Calculated properties

[r2SCAN] Zn atom at the [1-210]-axis symmetric tilt grain boundary on the (10-11) plane of hcp Ru, substituting for Ru 1.9 Å from the boundary plane, one solute atom per 0.66 nm² (remark: this method missed its lab check): segregation energy ΔE_seg from a bulk Ru substitutional site (negative if bound) = -0.21 eV